| Compound | Space group | Functional | net spin moment [μB/atom] |
|---|---|---|---|
| CuInGa3 | I4mm | r²SCAN | 0.0 |
| tetragonal LiPdH₂ | #141 | r²SCAN | 0.0 |
| monoclinic CaMgP₂O₇ | #5 | r²SCAN | 0.0 |
| hexagonal PtAu | #194 | GGA-PBEsol | 0.0 |
| LiGeCl3 | R-3 | r²SCAN | 0.0 |
| Hg2GeTe3 | Cmc21 | vdW-DF-cx | 0.0 |
| monoclinic SnSeS | #10 | r2SCAN+rVV10 | 0.0 |
| LiLuPd2 | Fm-3m | GGA-PBEsol | 0.0 |
| orthorhombic BeO | #62 | r²SCAN | 0.0 |
| MgZnAsF | Cmcm | r2SCAN+rVV10 | 0.0 |
| hexagonal Na₂O₂ | #194 | r2SCAN+rVV10 | 0.0 |
| perovskite TlMnF₃ | - | r²SCAN | 0.0 |
| Ba(BH4)2 | R-3 | r²SCAN | 0.0 |
| hexagonal SrPt₃Al₂ | #191 | r²SCAN | 0.0 |
| SrNiPbSn | Cmcm | GGA-PBE | 0.0 |
| double perovskite Ba₂InTaO₆ | - | HSE | 0.0 |